Computed values

* HfBr4 adsorbed on an amorphous Si2N2O surface terminated with 1.7 NH2, 3.4 OH and 3.4 NH groups per nm², coverage 0.85 per nm², intact: HSE06-D3//r²SCAN+rVV10 (remark: not checked against measurements; one small patch, and a learned potential made the glass; the surface is metastable, as it has a lower form) E_ads (negative for stable adsorption) -1.91 eV
* diamond cubic silicon (space group Fd-3m, cubic), Pt–H complex (Pt_Si–H_i), charge 0, spin 1/2, about Cs symmetry, nucleus: Si with 4 Si at 2.36 to 2.38 Å, 3.89 Å from the atom with the most spin, mean of 2 alike: r²SCAN on HSE06 geometries (remark: the isotropic part lacks core polarization) isotropic hyperfine interaction with the ²⁹Si nucleus -17.1 MHz, ²⁹Si anisotropic HFCC A_aniso (A∥ = A_iso + 2A_aniso) -2.93 MHz
* gas-phase reaction BiH3 + H2O → BiH2(OH) + H2: transition-state theory on CCSD(T)//PBE0-D3(BJ) (remark: not checked against measurements; the barrier from the reactants' complex may be much higher) log10 k_eff (s⁻¹) per molecule at 100 Pa co-reactant pressure and 200 °C -15.1, log10 k_eff (s⁻¹) per molecule at 100 Pa co-reactant pressure and 300 °C -11.8, log10 k_eff (s⁻¹) per molecule at 100 Pa co-reactant pressure and 400 °C -9.5
* isolated slab with 3 metal-atom layers built from bulk ferroelectric Pca21 ZrO2 in the (011) orientation, polar axis c, bare, faces named by its polarization as cut: PBEsol on r²SCAN+rVV10 geometries (remark: not checked against measurements) energy of the parent bulk crystal relative to the bulk monoclinic (P21/c) phase 52.3 meV per cation
* first intermediate in the aqueous cleavage of the Si-N bond of Si(NH2)3-NHSi(CH3)3 (a cluster model of SiCN) by HF with H3O⁺, 3 further explicit waters, etchant at 1 mol/L, its parts already together, associative path; at this point: adduct: B3LYP-D4/C-PCM silicon–nitrogen separation along the bond to the leaving group 1.737 angstrom, new Si–F bond length 1.646 angstrom, angle between the newly bound group and the leaving group at the reaction center 115 degrees
* zinc blende AlN with Ga on 66.7% of the cation sites, stress-free, one quasi-random Ga32Al16N48 cell: PBEsol lattice parameter a 4.457 angstrom
* layered hexagonal GaN alloyed with Zn and Ti (16.7% and 16.7% of the cation sublattice, respectively), flat layers imposed, stress-free, one quasi-random Ga32Zn8Ti8N48 cell: LDA (remark: not checked against measurements) lattice parameter a 3.318 angstrom, lattice constant c 4.571 angstrom
* polar orthorhombic (Pca21) HfO2 with Te on 12.5% of the cation sites, stress-free, one quasi-random Hf28Te4O64 cell, single domain, axis 1 the long one and 3 along the polarization as counted from fluorite: LDA (remark: not checked against measurements; functionals disagree widely) e33 -0.98 C/m2
* elementary step Mo(PF3)3* + * → Mo(PF3)2* + PF3* on Si-terminated Mo3Si(110): optB88-vdW//rev-vdW-DF2 (remark: the same calculation in rev-vdW-DF2 missed its lab check) reaction barrier measured from the adsorbed reactant 1.21 eV
* gaseous Sr(allyl), name: (allyl)strontium: CCSD(T)//ωB97X-D3(BJ) (remark: not checked against measurements) VIE 5.06 eV, ionization energy (adiabatic) 5.00 eV, vertical electron affinity 0.85 eV, EA_ad 0.93 eV, vertical photodetachment energy of the anion 0.96 eV
* the reaction CH3C(C)CH3* + O* → CH3C(C)CH2* + OH* on W(110): optB88-vdW//rev-vdW-DF2 (remark: not checked against measurements) ΔE_rxn (species adsorbed separately) 0.70 eV
* amorphous 1:4:1 indium-gallium-zinc oxide, O atom (bonded to 3 Ga; 3.13 Å from the defect) at an O vacancy (charge +2; the missing O was bonded to 3 Ga; nearest metals Ga at 2.0 Å, Ga at 2.1 Å, Ga at 2.2 Å, Ga at 2.9 Å and Ga at 3.5 Å): r2SCAN (remark: not checked against measurements; a learned potential made the glass; includes a lasting rearrangement of the glass; without the cell's charged background, about 0.2 eV higher per unit of positive charge; with the core hole its sign may differ) initial-state O 1s core-level shift (CLS) from the mean O binding energy in the defect-free film -0.07 eV, initial-state O 1s core-level binding energy shift relative to the same atom in the defect-free structure -0.30 eV